monoclinic MnWO₇Se (P2₁/c, #14) was studied in HSE06+D3, where its heat of formation equals -1.47 eV atom⁻¹.
monoclinic CoSi (P2₁/c, #14) was studied in r²SCAN, where its heat of formation equals -0.46 eV atom⁻¹. As measured, CoSi (P213) has a formation enthalpy of -100.8 kJ/mol (298 K).
Cu8Bi (P-3) was studied in r²SCAN, where its mean atomic volume equals 14.3 Å3/atom.
tetragonal BeMn₂Si₃ (P4mm, #99) was studied in r²SCAN, where its mass density equals 5.34 g/cm³, its decomposition energy (negative if stable) equals 5 meV per atom and its cohesive energy (E_coh) equals 4.32 eV atom⁻¹.